DFT results

| Formula | Space group | Theory | Result | expt. |
|---|---|---|---|---|
| cubic double perovskite barium magnesium tungstate | - | DFT-r2SCAN | density 7.20 g/cm³; energy above competing phases -54 meV/atom; cohesive energy 6.09 eV/atom | - |
| RhLaS3 | Pnma, orthorhombic | DFT-PBE | density 5.60 g/cm³; energy above competing phases 89 meV/atom; cohesive energy 5.09 eV/atom | - |
| NaMgAgC4 | R3m | DFT-r2SCAN | density 2.61 g/cm³; energy above competing phases 495 meV/atom; cohesive energy 4.72 eV/atom | - |
| MoRb2Br6 | I4/mmm, tetragonal | r2SCAN+rVV10 | density 4.36 g/cm³; energy above competing phases -48 meV/atom; cohesive energy 3.17 eV/atom | - |
| Pd3Rb2S4 | Fmmm, orthorhombic | r2SCAN+rVV10 | density 4.74 g/cm³; energy above competing phases -48 meV/atom; cohesive energy 3.89 eV/atom | - |
| half-Heusler SnPtZr | - | DFT-PBE | density 10.21 g/cm³; energy above competing phases -199 meV/atom; cohesive energy 5.99 eV/atom | - |
| Fe3O5 | P-1, triclinic | r2SCAN+U | density 5.10 g/cm³; energy above competing phases 114 meV/atom; states at Fermi level 0.05 per eV per atom | - |
| defect chalcopyrite cadmium indium telluride | I-4, tetragonal | DFT-r2SCAN | density 5.56 g/cm³; energy above competing phases -19 meV/atom; cohesive energy 2.65 eV/atom | density = 5.9 g/cm³ (defect chalcopyrite) |
| PtUGe | Imm2, orthorhombic | DFT-r2SCAN | density 13.96 g/cm³; energy above competing phases -102 meV/atom; cohesive energy 5.88 eV/atom; states at Fermi level 0.47 per eV per atom | - |
| lanthanum monobromide (LaBr) | Fm-3m, cubic | DFT-PBE | density 6.33 g/cm³; energy above competing phases 138 meV/atom; cohesive energy 4.03 eV/atom; states at Fermi level 0.83 per eV per atom | - |
| AgNaTe | P6_3/mmc, hexagonal | DFT-r2SCAN | density 5.42 g/cm³; energy above competing phases 31 meV/atom; cohesive energy 2.70 eV/atom | - |
| BiMnNa | P4/nmm, tetragonal | r2SCAN+rVV10 | density 6.18 g/cm³; energy above competing phases -79 meV/atom; cohesive energy 2.72 eV/atom | - |
| B3O4F | Pc, monoclinic | r2SCAN+rVV10 | density 2.07 g/cm³; energy above competing phases 41 meV/atom; cohesive energy 6.51 eV/atom | - |
| vanadium trifluoride (VF3) | Pnma, orthorhombic | r2SCAN+U+rVV10 | density 3.63 g/cm³; energy above competing phases -129 meV/atom | VF3 (hexagonal, R-3c): density = 3.363 g/cm³ |
| AlNaK2N2 | Ibam, orthorhombic | DFT-r2SCAN | density 2.70 g/cm³; energy above competing phases 192 meV/atom; cohesive energy 3.05 eV/atom | - |
| Ac7CoN2 | P-3m1 | DFT-r2SCAN | density 8.29 g/cm³; energy above competing phases 46 meV/atom; cohesive energy 4.38 eV/atom; states at Fermi level 0.46 per eV per atom | - |